r²SCAN gives the (10-1) Li6Sb2O7 surface in P1 a surface formation energy of 0.54 J m⁻².
r²SCAN predicts that the (110) CrCa2H6 surface in Fm-3m has a surface formation energy of 0.70 J m⁻².
r²SCAN gives the (001) NbSnO3F surface in Pna21 a surface formation energy of 0.18 J m⁻².
r²SCAN gives the (10-17) Mo2O3 surface in R-3c a surface formation energy of 2.21 J m⁻².
r²SCAN+rVV10 gives the (11-23) Cs6O4N10 surface in R-3c (remark: perhaps lowered by a distortion) a surface formation energy of 0.20 J m⁻².
r²SCAN+U gives the (0001) TiGaIn3Fe6MnO18 surface in P312 (remark: may be polar) a surface formation energy of 0.92 J m⁻².
r²SCAN gives the (01-12) Co3Fe2Ge surface in P-3m1 a surface formation energy of 2.19 J m⁻².
r²SCAN predicts that the (210) Mn3GeB surface in Pm-3m (remark: perhaps lowered by a distortion) has a surface formation energy of 1.48 J m⁻².
r²SCAN gives the (10-1) Al10Co3Fe7 surface in P2/m a surface formation energy of 2.25 J m⁻².
r²SCAN+rVV10 predicts that the (001) surface of Y2Rh3AuHg2 in Pmmm has a surface formation energy of 1.65 J m⁻².
r²SCAN predicts that the (101) Cr2CaS4 surface in Pnma has a surface formation energy of 0.93 J m⁻².
r²SCAN+rVV10 predicts that the (001) Te2O4I surface in P-1 has a surface formation energy of 0.13 J m⁻².
r²SCAN+rVV10 predicts that the (10-13) ReHgCl6 surface in P-31c has a surface formation energy of 0.26 J m⁻².
r²SCAN predicts that the (201) VB4 surface in Pnnm has a surface formation energy of 2.82 J m⁻².
r²SCAN gives the (10-10) surface of Ti2CuBe3 in P63/mmc a surface formation energy of 2.16 J m⁻².
r²SCAN predicts that the (0001) IrHf3C2 surface in P63/mmc has a surface formation energy of 2.49 J m⁻².